rhombohedral Rh3B2 (space group R-3c, #167)
functional: r²SCAN
shortest Rh–B bond length: 2.08 angstrom